Calculated properties

Task: estimate the MACE-MPA-0 (machine-learned potential) result for RhCo₃Pt (R3m, No. 160) (-0.8% biaxial strain in the (0001) plane).
Answer: volume per atom 12.8 Å³/atom

Task: estimate the rigid-ion Morse (force field) result for Ba3SrSn4O12 (Pmm2) (+1.2% uniaxial strain along [100]) (remark: doubtful).
Answer: volume per atom 14.0 Å³/atom